The initial uptake of tricarbonyl(trimethylenemethane)ruthenium after the inhibitor acetylacetone (enol) (100 Pa; a full layer wherever it stays) on bare (100)-oriented TiN relative to amorphous Si₃N₄ with surface group densities of 4.3 nm⁻² for NH₂ and 4.3 nm⁻² for NH (precursor at 10 Pa) was studied in transition-state theory on optB88-vdW//r²SCAN+rVV10 (no better than guessing on published processes) (remark: r2SCAN+rVV10 missed its lab check on sticking probabilities; first steps on ideal surfaces, not a film's selectivity; one patch of a glass that a learned potential made; the slab has a lower form; this approach missed its lab check on selectivity; uptake on TiN(100) may be too low), where its log10 of the uptake rate on TiN(100) over that on Si3N4 (150 °C) equals -20.4, its log10 of the uptake rate on TiN(100) over that on Si3N4 (250 °C) equals -16.9 and its log10 of the uptake rate on TiN(100) over that on Si3N4 (350 °C) equals -14.6.